DFT results

tetragonal Ca1 Cu1 N1 (P42/mmc, #131)
functional: r2SCAN
bandgap pressure coefficient αP: -8.0 meV/GPa
calculated dE_g/d ln V: 0.79 eV
calculated dE_g^dir/d ln V: 1.99 eV
bulk modulus B: 98.7 GPa

CsLuCdTe3 (Cmcm)
functional: r²SCAN+rVV10
bandgap pressure coefficient αP: -83.6 meV/GPa
calculated dE_g/d ln V: 1.80 eV
calculated dE_g^dir/d ln V: 0.91 eV
bulk modulus B: 21.6 GPa

orthorhombic B1 Na2 O3 Rb1 (Pmmn, #59)
functional: r2SCAN
bandgap pressure coefficient αP: 114 meV/GPa
calculated dE_g/d ln V: -6.17 eV
calculated dE_g^dir/d ln V: -6.44 eV
bulk modulus B: 54.1 GPa

tetragonal Ca3 Ga2 O6 (I4/mmm, #139)
functional: r2SCAN
bandgap pressure coefficient αP: 39.7 meV/GPa
calculated dE_g/d ln V: -5.56 eV
calculated dE_g^dir/d ln V: -5.83 eV
bulk modulus B: 140 GPa

hexagonal rubidium arsenide (P63/mmc, #194)
functional: r²SCAN+rVV10
bandgap pressure coefficient αP: 65.8 meV/GPa
calculated dE_g/d ln V: -0.88 eV
calculated dE_g^dir/d ln V: -1.34 eV
bulk modulus B: 13.3 GPa

orthorhombic Co2 Cu1 F8 Sr1 (Cmmm, #65)
functional: r²SCAN+U
bandgap pressure coefficient αP: -36.9 meV/GPa
calculated dE_g/d ln V: 2.97 eV
calculated dE_g^dir/d ln V: 2.97 eV
d(log moment)/d(log volume): 0.06
bulk modulus B: 80.5 GPa

orthorhombic Co1 O6 Pt3 (Cmmm, #65)
functional: r²SCAN+U
bandgap pressure coefficient αP: 11.6 meV/GPa
calculated dE_g/d ln V: -2.56 eV
calculated dE_g^dir/d ln V: -2.58 eV
d(log moment)/d(log volume): 0.01
bulk modulus B: 221 GPa

monoclinic C7H6N2 (P21, #4)
functional: r²SCAN+rVV10
bandgap pressure coefficient αP: -99.7 meV/GPa
calculated dE_g/d ln V: 1.25 eV
calculated dE_g^dir/d ln V: 0.84 eV
bulk modulus B: 12.6 GPa

triclinic Ba1 F8 Mn1 Sn2 (P-1, #2)
functional: r²SCAN+U+rVV10
bandgap pressure coefficient αP: 49.9 meV/GPa
calculated dE_g/d ln V: -1.71 eV
calculated dE_g^dir/d ln V: -1.87 eV
d(log moment)/d(log volume): 0.00
bulk modulus B: 34.2 GPa

monoclinic Zn(HSeO3)2·2H2O (P21/c, #14)
functional: r²SCAN+rVV10
bandgap pressure coefficient αP: 10.0 meV/GPa
calculated dE_g/d ln V: -0.24 eV
bulk modulus B: 23.7 GPa

InTaO4 (I41md)
functional: r2SCAN
bandgap pressure coefficient αP: 13.1 meV/GPa
calculated dE_g/d ln V: -2.75 eV
calculated dE_g^dir/d ln V: -2.75 eV
bulk modulus B: 211 GPa
expt.: InTaO4 (wolframite, P2/c): bulk modulus 179 GPa

rhombohedral B12 Be1 C2 (R-3m, #166)
functional: r2SCAN
bandgap pressure coefficient αP: 3.5 meV/GPa
calculated dE_g/d ln V: -0.80 eV
calculated dE_g^dir/d ln V: -0.47 eV
d(log moment)/d(log volume): 0.00
bulk modulus B: 228 GPa